Computed values

Task: estimate the RPBE + harmonic transition-state theory on rescaled rev-vdW-DF2 geometries and vibrations result for migration of the B atom deeper into Ru at its (10$\bar{1}$1) surface (1.5 B atoms/nm², from its most stable site up to 2.15 Å deep to that 2.15 to 4.3 Å deep) (remark: not checked against measurements; a host atom moved far off its site).
Answer: decadic logarithm of the 200 °C rate coefficient in s⁻¹ -10.6, decadic logarithm of the 300 °C rate coefficient in s⁻¹ -6.5 and decadic logarithm of the 400 °C rate coefficient in s⁻¹ -3.7

Q: What does transition-state theory on r2SCAN+rVV10 give for the reaction Ti-O + CH3OH → Ti-OCH3 + H-O of one molecule with one Ti-O bond in TiO$_{2}$ (amorphous) (at one 1.95 Å bond picked as typical, with the attacked Ti bonded to 6 O, and the leaving O to 3 Ti at angles of 107° and 135° to the bond) (remark: not checked against measurements; a learned potential made the glass; other bonds change too; the search is unsure in glasses with a metal; includes the molecule's move from another atom, where it may react more easily; rough, as the saddle's unstable mode wasn't resolved; the attacked bond doesn't fully break; a higher saddle may lie on the way; no tunnelling or back reaction)?
A: The base-10 logarithm of the unimolecular rate constant in s⁻¹ for reaction of the pre-reactive complex at 400 °C is 6.0 and the base-10 logarithm of the unimolecular rate constant in s⁻¹ for reaction of the pre-reactive complex at 900 °C is 8.9.

Q: What does RPBE + harmonic transition-state theory on rescaled rev-vdW-DF2 geometries and vibrations give for inward diffusion of S at the Ti(0001) surface (1.9 S atoms/nm², from its most stable site up to 2.15 Å deep to that 2.15 to 4.3 Å deep) (remark: not checked against measurements; magnetic, but relaxed without spin)?
A: The decadic logarithm of the 200 °C rate coefficient in s⁻¹ is -1.7, the decadic logarithm of the 300 °C rate coefficient in s⁻¹ is 0.8 and the decadic logarithm of the 400 °C rate coefficient in s⁻¹ is 2.6.

Q: What does r2SCAN+rVV10 + harmonic transition-state theory on rescaled rev-vdW-DF2 geometries and vibrations give for inward diffusion of O at the Si/Ti-terminated C54-TiSi2(131) surface (axes a < b < c, the most weakly bound atom of an adsorbed layer of 9.5 O atoms/nm² (7 per cell), with the others left on the surface, from its most stable site on the surface to that up to 2.15 Å deep) (remark: not checked against measurements)?
A: The decadic logarithm of the 200 °C rate coefficient in s⁻¹ is 2.3, the decadic logarithm of the 300 °C rate coefficient in s⁻¹ is 4.2 and the decadic logarithm of the 400 °C rate coefficient in s⁻¹ is 5.5.

Q: What does transition-state theory on r2SCAN+rVV10 give for the reaction Ge-S + H2S → Ge-SH + H-S of one molecule with one Ge-S bond in GeS$_{2}$ (amorphous) (at one 2.21 Å bond picked as typical, with the attacked Ge bonded to 4 S, and the leaving S to 2 Ge at an angle of 98° to the bond) (remark: not checked against measurements; a learned potential made the glass; may be several orders of magnitude too high; no tunnelling or back reaction)?
A: The base-10 logarithm of the unimolecular rate constant in s⁻¹ for reaction of the pre-reactive complex at 25 °C is -3.6 and the common logarithm of the rate per bond in s⁻¹ at sorption equilibrium with 1 bar of gas at 25 °C is -17.9.

Q: What does RPBE + harmonic transition-state theory on rescaled rev-vdW-DF2 geometries and vibrations give for diffusion of subsurface N toward the Al/Ru-terminated RuAl(110) surface (the most weakly bound atom of an adsorbed layer of 5.3 N atoms/nm² (4 per cell), with the others left on the surface, from its most stable site up to 2.15 Å deep to that on the surface) (remark: not checked against measurements)?
A: The decadic logarithm of the 200 °C rate coefficient in s⁻¹ is 10.1, the decadic logarithm of the 300 °C rate coefficient in s⁻¹ is 10.6 and the decadic logarithm of the 400 °C rate coefficient in s⁻¹ is 10.9.

Task: estimate the RPBE + harmonic transition-state theory on rescaled rev-vdW-DF2 geometries and vibrations result for inward diffusion of O at the TiN(100) surface (1.4 O atoms/nm², from its most stable site on the surface to that up to 2.15 Å deep) (remark: not checked against measurements).
Answer: decadic logarithm of the 200 °C rate coefficient in s⁻¹ -23.5, decadic logarithm of the 300 °C rate coefficient in s⁻¹ -17.1 and decadic logarithm of the 400 °C rate coefficient in s⁻¹ -12.7

Task: estimate the transition-state theory on r2SCAN+rVV10 result for the reaction Si-OH + HBr → Si-Br + H2O of one molecule with one Si-OH bond in amorphous SiO2 with one OH group to six Si (modelled as Si36O75H6) (at one 1.62 Å bond picked for a low transition state, with the attacked Si bonded to 4 O, and the leaving O to 1 H and 1 Si at an angle of 124° to the bond) (remark: not checked against measurements; the glass is a bond-switching model; may be several orders of magnitude too high; no tunnelling or back reaction).
Answer: base-10 logarithm of the unimolecular rate constant in s⁻¹ for reaction of the pre-reactive complex at 25 °C -2.2 and common logarithm of the rate per bond in s⁻¹ at sorption equilibrium with 1 bar of gas at 25 °C -8.6

Task: estimate the transition-state theory on r2SCAN+rVV10 result for the reaction Sr-O + H2 → Sr-H + H-O of one molecule with one Sr-O bond in SrTiO$_{3}$ (amorphous) (at one 2.54 Å bond picked for a low transition state, with the attacked Sr bonded to 7 O, and the leaving O to 1 Ti and 3 Sr at angles of 100°, 104° and 146° to the bond) (remark: not checked against measurements; a learned potential made the glass; other bonds change too; the search is unsure in glasses with a metal; reducing the cations instead may be far more favourable; includes the molecule's move from another atom, where it may react more easily; the attacked bond doesn't fully break; no tunnelling or back reaction).
Answer: base-10 logarithm of the unimolecular rate constant in s⁻¹ for reaction of the pre-reactive complex at 400 °C 11.2 and base-10 logarithm of the unimolecular rate constant in s⁻¹ for reaction of the pre-reactive complex at 900 °C 11.7

Task: estimate the r2SCAN+rVV10 + harmonic transition-state theory on rescaled rev-vdW-DF2 geometries and vibrations result for outward N diffusion at Nb(110) (1.6 N atoms/nm², from its most stable site 2.15 to 4.3 Å deep to that up to 2.15 Å deep) (remark: the same calculation in rev-vdW-DF2 missed its lab check).
Answer: decadic logarithm of the 200 °C rate coefficient in s⁻¹ -7.8, decadic logarithm of the 300 °C rate coefficient in s⁻¹ -4.1 and decadic logarithm of the 400 °C rate coefficient in s⁻¹ -1.6

Q: What does transition-state theory on r2SCAN+rVV10 give for the reaction Si-Si + NH3 → Si-NH2 + H-Si of one molecule with one Si-Si bond in silicon-rich a-SiN:H ([H] = 13 at.%, cell composition Si$_{52}$N$_{56}$H$_{16}$) (at one 2.36 Å bond picked as typical, with the attacked Si bonded to 1 H, 2 N and 1 Si, and the leaving Si to 3 N and 1 Si at angles of 104°, 107° and 116° to the bond) (remark: not checked against measurements; the glass is a bond-switching model; may be several orders of magnitude too high; no tunnelling or back reaction)?
A: The base-10 logarithm of the unimolecular rate constant in s⁻¹ for reaction of the pre-reactive complex at 25 °C is -6.8 and the common logarithm of the rate per bond in s⁻¹ at sorption equilibrium with 1 bar of gas at 25 °C is -33.1.

Q: What does transition-state theory on r2SCAN+rVV10 give for the reaction La-O + NH3 → La-NH2 + H-O of one molecule with one La-O bond in La$_{2}$Hf$_{2}$O$_{7}$ (amorphous) (at one 2.55 Å bond picked as typical, with the attacked La bonded to 8 O, and the leaving O to 1 Hf and 3 La at angles of 101°, 111° and 115° to the bond) (remark: not checked against measurements; a learned potential made the glass; other bonds change too; may be several orders of magnitude too high; the search is unsure in glasses with a metal; the attacked bond doesn't fully break; a higher saddle may lie on the way; no tunnelling or back reaction)?
A: The base-10 logarithm of the unimolecular rate constant in s⁻¹ for reaction of the pre-reactive complex at 25 °C is 12.2.

Task: estimate the r2SCAN+rVV10 + harmonic transition-state theory on rescaled rev-vdW-DF2 geometries and vibrations result for inward diffusion of O at the Al/Co-terminated CoAl(110) surface (the most weakly bound atom of an adsorbed layer of 4.4 O atoms/nm² (3 per cell), with the others left on the surface, from its most stable site on the surface to that up to 2.15 Å deep) (remark: not checked against measurements; the slab may have a lower magnetic state; a lower route may have been missed; the saddle leads to a state with another adatom moved).
Answer: decadic logarithm of the 200 °C rate coefficient in s⁻¹ -12.6, decadic logarithm of the 300 °C rate coefficient in s⁻¹ -8.2 and decadic logarithm of the 400 °C rate coefficient in s⁻¹ -5.0

Q: What does rev-vdW-DF2 + harmonic transition-state theory give for inward nitrogen diffusion at ZrSi$_{2}$(021) (Si-terminated) (axes c < a < b, the most weakly bound atom of an adsorbed layer of 9.8 N atoms/nm² (6 per cell), with the others left on the surface, from its most stable site on the surface to that up to 2.58 Å deep) (remark: not checked against measurements; the layer reconstructs the surface, and other reconstructions may be lower)?
A: The decadic logarithm of the 200 °C rate coefficient in s⁻¹ is 8.2, the decadic logarithm of the 300 °C rate coefficient in s⁻¹ is 9.0 and the decadic logarithm of the 400 °C rate coefficient in s⁻¹ is 9.6.